PF3 [Ama2], at 2 GPa / r2SCAN+D3(BJ)-ATM / calculated electronic band gap 6.10 eV
Nb1 O5 V1 [Ama2] / SevenNet-0 (machine-learned potential) / volume 21.3 A^3/atom
In2 N4 Sc1 Y1 [R-3m], ε = +1.6% along [0001], all other strain components zero / DFT (PBEsol) / mean NN distance 2.327 Å / distance from scandium to the closest atom in its first coordination shell 2.280 Å / longest center-to-vertex distance in the Sc coordination polyhedron 2.280 Å
Ti4FeS4 [I4/m] / HSE06 hybrid DFT / formation energy from the elements -1.32 eV atom⁻¹
NiAuTe [F-43m] / RPA@r2SCAN / formation energy from the elements 0.01 eV atom⁻¹
Cl6 Cs2 Ga1 Na1 [Fm-3m] / GW (G₀W₀@r2SCAN) / calculated lowest direct band-gap energy E_dir 5.815 eV
Cu1 Fe1 Pd2 [P4/mmm] / MACE-MPA-0 (machine-learned potential) / volume 13.9 A^3/atom
BaIrRhO6 [P312] / SevenNet-0 (machine-learned potential) (remark: without LO-TO splitting) / ω_max(Γ) 592 cm-1
Br6 Pb2 Sn1 [R-3m] / rev-vdW-DF2 / volume 34.7 A^3/atom
Ag2Pb2S3 [C2/m], on the lattice of Na2Pb2S3 / DFT-LDA / minimum optical phonon frequency ω_min at the Γ point (imaginary modes negative) 40.64 cm-1
P2 Si1 Ti1 [Pm] / BEEF-vdW / calculated electronic band gap 0.00 eV
Al1 Ca2 F8 [C2/m] / SevenNet-0 (machine-learned potential) / volume 13.2 A^3/atom
Sb2 Te5 [Fdd2] / GW (G₀W₀@PBEsol) / calculated electronic band gap 0.76 eV
Ag3Cd [Pm-3m] / HSE06 hybrid DFT / minimum optical phonon frequency ω_min at the Γ point (imaginary modes negative) 99.68 cm-1
Cu2 In3 [P-3m1] / MACE-MPA-0 (machine-learned potential) / volume 20.2 A^3/atom
Cs1 H1 I1 Rb3 Te1 [Imm2] / r2SCAN+D3(BJ) (remark: doubtful: it includes the strain energy of another functional's geometry) / formation energy from the elements -1.14 eV atom⁻¹
rock-salt TaC [Fm-3m] / HSE12s / calculated electronic band gap 0.00 eV
ilmenite-type ZnTiO3 / WC (remark: doubtful: it includes the strain energy of another functional's geometry) / formation energy from the elements -2.46 eV atom⁻¹; vs lab value: formation enthalpy = -309.1 kcal/mol (298 K)
Mg1 Pb4 Se4 Te1 [I4/m] / r2SCAN meta-GGA / density 7.426 g/cm³ / mean NN distance 2.892 Å / lattice parameter a 9.714 Å / lattice constant c 6.144 Å / average nearest-neighbor distance at the 6-coordinate Mg site 2.905 Å
As1 Ca1 Na1 [F-43m] / DFT-LDA / volume 26.1 A^3/atom
In1 Pd1 Ti1 Zr1 [P4mm] / rSCAN / density of states within about 0.2 eV of the Fermi energy 0.925 states/eV per atom
ordered Sn0.5Si0.5O2 [Cmmm], +1% equibiaxial strain in (010) / r2SCAN meta-GGA / lattice parameter a 6.317 Å / cell parameter along the b axis 6.412 Å / lattice constant c 2.980 Å / density 5.800 g/cm³ / mean NN distance 1.850 Å / distance from silicon to the closest atom in its first coordination shell 1.771 Å
Y2SiGe [Amm2] / r2SCAN meta-GGA / density 5.206 g/cm³ / mean NN distance 2.776 Å / average bond length from Si to its 2 closest atoms 2.588 Å / average bond length from Ge to its 2 closest atoms 2.588 Å
Fr2 Hg2 Li2 Se3 Te1 [C2] / DFT (PBEsol) / electron effective mass m* 0.10 m_e